Simulation summary

L12 TiPd3 in Pm-3m, cubic, Sb_Ti center, site fraction 1/8
functional: GGA-PBEsol
remark: doubtful: the average over energy may be far from the value at the Fermi level itself, and can even change the other way
average DOS within approximately ±0.4 eV of the Fermi level: 0.531 states/eV per atom

monoclinic Ti2NbRu6Al3 intermetallic in C2/m, monoclinic, neutral Ti_Ru center (next to 4 Al, 1 Nb and 3 Ti), 24-atom host supercell
functional: HSE12s
average DOS within approximately ±0.4 eV of the Fermi level: 0.374 states/eV per atom

monoclinic La3PSe2 in C2/m, monoclinic, (010) facet, 19.1 Å thin film
functional: r²SCAN
work function Φ: 2.43 eV

Rb2O4ICl in C2/m
functional: SCAN+rVV10
remark: doubtful: it includes the strain energy of another functional's geometry
E_mix (ref. RbO2Cl and RbO2I, both Cmcm): 19.45 meV atom⁻¹

tetragonal Mg6GaAl intermetallic in P4/mmm, tetragonal, Ge_Al center, site fraction 1/4
functional: GGA-PBEsol
average DOS within approximately ±0.4 eV of the Fermi level: 0.400 states/eV per atom

tungsten molybdenum selenide (WMo2Se6), neutral V_Mo center (site 1 of 2) in a sheet, 27-atom host supercell
functional: AM05
remark: doubtful
work function Φ: 5.00 eV

SrAuZnGa2 in I-4m2, neutral Au vacancy, 25-atom cell
functional: r2SCAN+SOC
average DOS within approximately ±0.4 eV of the Fermi level: 0.422 states/eV per atom

tetragonal Y2SiS in I41/amd, tetragonal
functional: r2SCAN+SOC
average volume per atom: 23.3 A^3/atom